DFT results

crystal & space group & case & theory & remark & result \\
\hline
a-Al$_2$O$_3$/a-InGaZnO$_4$ stack & - & In atom (bonded to 4 O at 2.11 to 2.19 Å and 1 S at 2.57 Å; bonded to the added S; 0.8 Å into the amorphous Al2O3 from the interface) at an O vacancy with added S (charge +2; 1.6 Å into the amorphous InGaZnO4 from the interface) in a stack & HSE06 ΔSCF & atoms' shifts narrowly missed their lab check; one small model of the interface; the band offset between the layers probably has the wrong sign & In 3d core-level shift with respect to the mean binding energy in the interior of a-InGaZnO$_4$ without the defect 0.69 eV \\
amorphous InGaZnO$_4$ quenched at 3 K/ps & - & In atom (with a share of the trapped electrons; neighbours O at 2.20, 2.27, 2.28, 2.29 and 2.41 Å; nearest metal Ga at 2.86 Å; 1.78 Å from the defect) at an O vacancy with one H 2.3 Å away (charge -1; as H on metal; the missing O was bonded to 2 In and 1 Ga; the metals nearest to the vacant site are Ga at 1.4 Å, In at 1.8 Å, In at 2.2 Å, Ga at 3.3 Å and Zn at 3.5 Å) & HSE06 ΔSCF on r2SCAN geometries & not checked against measurements; a learned potential made the glass; metals trap two of the electrons, and in HSE06 such forms are almost never as stable as charge +1; without the cell's charged background, about 0.2 eV higher per unit of positive charge & In 3d core-level binding energy shift relative to the In average in the defect-free film 0.03 eV \\
amorphous indium gallium oxide with an atomic In:Ga ratio of 1:5 & - & metal atom (of those within 4 Å) whose 1s level changes most at an O vacancy (charge +2) & HSE06 ΔSCF on r2SCAN geometries & not checked against measurements; a learned potential made the glass; without the cell's charged background, about 0.2 eV higher per unit of positive charge; some sites aren't minima in HSE06; most sites include a lasting rearrangement of the glass & mean In 3d core-level binding-energy shift over 6 In sites (relative to the In mean in the defect-free film) 0.44 eV; minimum In 3d core-level binding-energy shift over 6 In sites (relative to the In mean in the defect-free film) 0.12 eV; shift in In 3d core-electron binding energy (ΔCEBE) from the In average of the film without defects, maximum of 6 indium sites 0.68 eV \\
cubic InP & F$\bar{4}$3m & complex formed by S on the P site and C on the P site (SP–CP), charge 0, atom: In with 1 C at 2.21 Å, 2 P at 2.58 Å and 1 S at 2.75 Å, 2.2 Å from the defect & PBEsol ΔSCF on r2SCAN geometries & such values missed their lab check, which had only other elements; one k-point can split like atoms by about 0.3 eV & E$_B$(In 3d) − E$_B$(In 3d, perfect crystal) 0.07 eV \\
a-In$_2$O$_3$ & - & In atom (with a share of the trapped electrons; neighbours O at 2.12, 2.13, 2.19 and 2.38 Å; nearest metal In at 2.77 Å; 4.03 Å from the defect) at interstitial H (charge -1; as a hydroxyl; nearest metals In at 2.7 Å, In at 2.8 Å, In at 2.9 Å, In at 3.2 Å and In at 3.7 Å) & LAK ΔSCF on r2SCAN geometries & not checked against measurements; a learned potential made the glass; metals trap two of the electrons, and in HSE06 such forms are almost never as stable as charge +1; without the cell's charged background, about 0.2 eV higher per unit of positive charge & In 3d core-level binding energy shift relative to the In average in the defect-free film -0.11 eV \\